{"formula": "MnAu6Zn", "sg": "C2/m", "xc": "DFT-r2SCAN", "cell volume per atom [Å^3/atom]": 16.8}
{"formula": "WTiB₂", "sg": "#26", "xc": "DFT-r2SCAN", "cell volume per atom [Å^3/atom]": 10.3}
{"formula": "VNbS₃", "sg": "#2", "xc": "r²SCAN+rVV10", "enthalpy of formation [eV per atom]": -1.27}
{"formula": "MoTaO₅", "sg": "#15", "xc": "r²SCAN+U", "enthalpy of formation [eV per atom]": -2.53}
{"formula": "NiNa₂P", "sg": "#63", "xc": "a learned potential, on a structure that the potential relaxed and DFT didn't", "MLIP-relaxed volume (no DFT relaxation) [Å^3/atom]": 18.92, "MLFF formation energy E_form of the MLFF-optimised structure without DFT re-optimisation [eV per atom]": -0.348, "ΔE_MLIP vs. competing phases (MLIP-relaxed, not DFT-relaxed) [meV/atom]": 102}
{"formula": "Mo₃Ni₂N₆", "sg": "#193", "xc": "DFT-r2SCAN", "cell volume per atom [Å^3/atom]": 9.9}
{"formula": "HfC₂O₆", "sg": "#194", "xc": "r²SCAN+rVV10", "magnetic moment per atom [μB per atom]": 0.00}
{"formula": "Cr₄Ta₂SiC₄P", "sg": "#51", "case": "double counting: fixed, bands: r2scan, kelvin: 600", "xc": "r²SCAN+DMFT at 600 K with a fixed double counting, paramagnetic", "energy gap from paramagnetic DMFT [eV]": 0.0, "largest long-lived local moment of the paramagnet along a single axis from dynamical mean-field theory [μ_B]": 0.92, "largest single-axis instantaneous local moment from dynamical mean-field theory [μ_B]": 2.13}
{"formula": "Fe₂Bi₂O₅", "sg": "#147", "xc": "r²SCAN+U+rVV10", "D_calc [g/cm3]": 8.28, "signed distance to the hull of all other phases (positive above) [meV/atom]": 78, "density of states at the Fermi level [per eV per atom]": 0.05}
{"formula": "MoTiNiO₆", "sg": "#15", "xc": "r²SCAN+U", "remark": "the magnetic order is undecided", "magnetic moment per atom [μB per atom]": 0.22}
{"formula": "BiLaO₂", "sg": "#147", "xc": "r²SCAN+rVV10", "cell volume per atom [Å^3/atom]": 20.8}
{"formula": "Mn₄NbHf", "sg": "#186", "case": "(213̄0) facet", "xc": "DFT-r2SCAN", "surface energy γ [J/m^2]": 2.30}